Computed values

Formula	Symmetry	Method	Result
Sr2Pt4GaSi3	P-4m2	r2SCAN	formation energy from the elements -1.0 eV atom⁻¹
trigonal Li₂UCl₆	P-31m	r2SCAN+U	average electron effective mass 14.00 m₀
orthorhombic Mo₂RhPt₅	Amm2	r2SCAN	plasma frequency ωp 4.10 eV; root mean square (RMS) electron velocity on the Fermi surface 3.99 ×10⁵ m/s; product of resistivity and mean free path 13.4 ×10⁻¹⁶ Ω m²; minimum unscreened plasma frequency 2.52 eV; largest intraband plasma frequency 4.70 eV; resistivity scaling figure of merit ρλ for the best axis 10.5 ×10⁻¹⁶ Ω m²
Rb3NpTi2O8	P-3m1	r2SCAN	saturation magnetization 0.092 T
K2SrMgBr6	P21/c	HSE06	calculated bandgap energy 5.6 eV
orthorhombic NbRuRhAu	Pmmm	r2SCAN	plasma frequency ωp 4.43 eV; root mean square (RMS) electron velocity on the Fermi surface 3.93 ×10⁵ m/s; product of resistivity and mean free path 11.4 ×10⁻¹⁶ Ω m²; minimum unscreened plasma frequency 3.83 eV; largest intraband plasma frequency 5.26 eV; resistivity scaling figure of merit ρλ for the best axis 7.89 ×10⁻¹⁶ Ω m²
Mn5VO8	C2/m	r2SCAN+U shifted to the HSE06 gap	calculated absorption edge offset above Eg 0.59 eV; direct absorption onset at α = 10 μm⁻¹ 3.48 eV; direct-transition absorption coefficient α(589 nm) 0.00 per μm; photovoltaic efficiency limit of a 0.5 μm film from direct optical transitions 4.7 %
cubic Fr₂AgInCl₆	Fm-3m	r2SCAN+rVV10	average volume per atom 29 Å3/atom